formula	symmetry	case	functional	result
2H graphite (carbon)	-	substitutional chlorine (ClC) (site 2 of 2), doped with 1.56% chlorine	PBEsol	calculated E_gap (HOMO-LUMO) 0.000 eV
SrZnSbF	P4/nmm	neutral interstitial zinc (Zn_{i}), 32-atom supercell	HSE12	calculated E_gap (HOMO-LUMO) 0.000 eV; maximum atom-resolved spin moment 0.000 Bohr magnetons
InGa5Sb6	R3	Se substituting for Sb (site 4 of 4), 1 in 24	PBEsol+D3(BJ)	calculated E_gap (HOMO-LUMO) 0.000 eV
Hg5S2Te3	I-4m2	I substituting for S, 1 in 10	HSE06	calculated E_gap (HOMO-LUMO) 0.000 eV